First-principles data

Ga2B2P3Sb (P1), neutral B-on-P antisite (site 3 of 6), 32-atom cell by r²SCAN+rVV10 => calculated electronic gap between occupied and empty levels 0.000 eV
TlZnCl$_{3}$ (Cc), neutral chlorine vacancy defect (site 2 of 3), supercell size: 30 atoms by DD-PBE0 => calculated electronic gap between occupied and empty levels 2.839 eV, total spin moment per cell 1 μ_B, maximum atom-resolved spin moment 0.204 μ_B
Mg$_{2}$Cd$_{2}$STe$_{3}$ (P1), bismuth substituting for tellurium (next to 3 Cd and 1 Mg), 1 in every 12 substituted by hybrid DFT (HSE06) => calculated electronic gap between occupied and empty levels 0.688 eV, total spin moment per cell 1 μ_B, maximum atom-resolved spin moment 0.289 μ_B
indium arsenide (InAs), calcium substituting for indium, 1 in every 16 substituted by DFT (PBEsol) => calculated electronic gap between occupied and empty levels 0.000 eV
Ge$_{7}$S$_{3}$SeTe$_{3}$ (P1) by DFT (r2SCAN) => calculated electronic gap between occupied and empty levels 0.144 eV
K$_{2}$Cd$_{3}$SnP$_{4}$ (P1), neutral interstitial copper, supercell size: 30 atoms by hybrid DFT (HSE06) => calculated electronic gap between occupied and empty levels 0.000 eV
SnSb$_{2}$Te$_{4}$ (R-3m), palladium substituting for antimony, 1 in every 8 substituted by rVV10 => calculated electronic gap between occupied and empty levels 0.000 eV
AgAuS$_{2}$ (P2$_{1}$/c), selenium substituting for sulfur (3-fold site), 6.25% Se substitution by DFT (PBEsol) => calculated electronic gap between occupied and empty levels 0.023 eV
K$_{4}$Na$_{2}$AsBi (P-6m2), tin substituting for bismuth, 1 in every 4 substituted by DFT (PBEsol) (remark: doubtful: the moment doesn't fit the electron count, so bands are partly filled on this k-mesh) => calculated electronic gap between occupied and empty levels 0.000 eV
CaP2O4H4 (C2/c), neutral H vacancy (site 1 of 2), 66-atom cell by r²SCANh => calculated electronic gap between occupied and empty levels 2.998 eV, total spin moment per cell 1 μ_B, maximum atom-resolved spin moment 0.127 μ_B
thallium aluminum molybdate (TlAlMo$_{2}$O$_{8}$) (P-3m1), neutral oxygen vacancy defect (1-fold site), supercell size: 36 atoms by evGW0@r²SCAN => calculated electronic gap between occupied and empty levels 4.189 eV
Cd$_{5}$Zn$_{2}$Se$_{7}$ (R3m), bismuth substituting for selenium (site 3 of 7), 1 in every 21 substituted by TM => calculated electronic gap between occupied and empty levels 0.094 eV
IrAsTe (P2$_{1}$3), oxygen substituting for arsenic, 1 in every 8 substituted by DFT (r2SCAN) (remark: doubtful: the moment doesn't fit the electron count, so bands are partly filled on this k-mesh) => calculated electronic gap between occupied and empty levels 0.000 eV
palladium tetrafluoride (PdF$_{4}$), platinum substituting for palladium in a sheet, 1 in every 4 substituted by HISS => calculated electronic gap between occupied and empty levels 1.682 eV
stannite Cu2CdGeSe4 (I-42m) by MS-B86bl => calculated electronic gap between occupied and empty levels 0.000 eV
CsVS$_{2}$O$_{8}$ (P-3), neutral oxygen vacancy defect (2-fold site), supercell size: 36 atoms by hybrid DFT (HSE06) => calculated electronic gap between occupied and empty levels 2.802 eV, total spin moment per cell 6 μ_B, maximum atom-resolved spin moment 1.652 μ_B
MgHg$_{3}$ZnTe$_{5}$ (Cm), neutral tellurium vacancy defect (site 4 of 5), supercell size: 30 atoms by vdW-DF3-opt2 => calculated electronic gap between occupied and empty levels 0.096 eV
SnPtO4 (P2/m), Bi substituting for Sn, 1 in 4 by DFT (r2SCAN) => calculated electronic gap between occupied and empty levels 0.000 eV
Sn$_{4}$PtS$_{8}$Se$_{2}$ (P3m1), antimony substituting for tin (site 2 of 4), 25% Sb substitution by DFT (LDA) => calculated electronic gap between occupied and empty levels 0.000 eV
TaAgS$_{2}$ (P6$_{3}$/mmc), neutral tantalum vacancy defect, supercell size: 32 atoms by hybrid DFT (HSE06) => calculated electronic gap between occupied and empty levels 0.000 eV, maximum atom-resolved spin moment 0.144 μ_B
Mg2SiO4 (Fd-3m), Mn substituting for Mg, 1 in 16 by DFT (PBEsol) => calculated electronic gap between occupied and empty levels 1.428 eV
Hf2TiS4Se2 (P-3m1) by DFT (LDA) => calculated electronic gap between occupied and empty levels 0.000 eV
BaRh$_{2}$F$_{12}$ (P-1), oxygen substituting for fluorine (site 2 of 6), 1 in every 24 substituted by HSE06+D3(BJ) => calculated electronic gap between occupied and empty levels 1.992 eV, total spin moment per cell 9 μ_B, maximum atom-resolved spin moment 1.161 μ_B
Cd3SnSe4 (I-42m), In substituting for Sn, 1 in 4 by WC => calculated electronic gap between occupied and empty levels 0.000 eV
MgSn$_{4}$Te$_{5}$ (C2/m) by vdW-DF => calculated electronic gap between occupied and empty levels 0.095 eV
LiNbO3-type ZnGeO3 (R3c), Rh substituting for Ge, 1 in 8 by hybrid DFT (HSE06) => calculated electronic gap between occupied and empty levels 1.686 eV, total spin moment per cell 1 μ_B, maximum atom-resolved spin moment 0.620 μ_B
SnGe$_{11}$ (P-4m2), aluminum substituting for germanium (site 1 of 6), 1 in every 44 substituted by DFT (r2SCAN) => calculated electronic gap between occupied and empty levels 0.000 eV
In$_{4}$Ga$_{3}$As$_{4}$Sb$_{3}$ (R3m) by DFT (PBEsol) => calculated electronic gap between occupied and empty levels 0.000 eV
Zn3V2O8 (Cmce), Cd substituting for V, 1 in 4 by DSH => calculated electronic gap between occupied and empty levels 2.825 eV, total spin moment per cell 3 μ_B, maximum atom-resolved spin moment 0.866 μ_B
Cd$_{6}$Zn$_{2}$Se$_{5}$Te$_{3}$ (P3m1), antimony substituting for selenium (site 2 of 5), 1 in every 15 substituted by hybrid DFT (HSE06) => calculated electronic gap between occupied and empty levels 0.000 eV
SrMg$_{2}$H$_{6}$ (P-31m), gold substituting for magnesium, 1 in every 6 substituted by CAM-B3LYP => calculated electronic gap between occupied and empty levels 3.699 eV, total spin moment per cell 1 μ_B, maximum atom-resolved spin moment 0.295 μ_B
Al$_{5}$P$_{2}$As$_{2}$Sb (Cm), germanium substituting for aluminum (next to 1 As and 3 P), 1 in every 15 substituted by DFT (LDA) => calculated electronic gap between occupied and empty levels 0.000 eV